Computed values

We ran rev-vdW-DF2 on the decomposition of surface-bound CHCHCHCC to surface-bound CCHCHCC and hydrogen adatom on Ru(10-11) (remark: this method missed its lab check) and found that its forward activation barrier from the adsorbed reactant is 0.40 eV. We ran optB88-vdW//rev-vdW-DF2 on the reaction BF* → B* + F* on Mo(110) (remark: the same calculation in rev-vdW-DF2 missed its lab check) and found that its forward activation barrier from the adsorbed reactant is 1.44 eV.